We ran SevenNet-0 (machine-learned potential) on Ir3LaZn2 (space group #191) and found that its elastic stiffness coefficient c44 is 30.64 GPa, its Poisson's ratio (Voigt–Reuss–Hill average) is 0.389, its longitudinal sound velocity v_l (polycrystalline) is 3.894 km s⁻¹, its transverse wave speed c_T in a polycrystalline solid is 1.660 km s⁻¹ and its Debye characteristic temperature from elastic data is 212.9 K.